Computed values

VFeAs2 (space group No. 11) | r²SCAN | net spin moment 0.0 μB/atom
3R-MoS2 (space group No. 160) | r2SCAN+rVV10 | net spin moment 0.0 μB/atom
YNpCN (space group P4/nmm) | r²SCAN | net spin moment 0.0 μB/atom
Gd2Au2Sn (space group No. 127) | r²SCAN | net spin moment 0.0 μB/atom
CsCuZrS3 (space group No. 63) | GGA-PBE | net spin moment 0.0 μB/atom
CaRuSiH (space group No. 129) | r²SCAN | net spin moment 0.0 μB/atom
Mn2NiIr (space group No. 123) | r²SCAN | net spin moment 0.0 μB/atom
LiBr (space group P63/mmc) | r²SCAN | net spin moment 0.0 μB/atom
MgS2O6 (space group No. 148) | GGA-PBE | net spin moment 0.0 μB/atom
Pd2BeAl (space group No. 225) | r²SCAN | net spin moment 0.0 μB/atom
SrNiF6 (space group No. 166) | r2SCAN+U | net spin moment 0.0 μB/atom
Li3ScCl6 (space group No. 5) | r2SCAN+rVV10 | net spin moment 0.0 μB/atom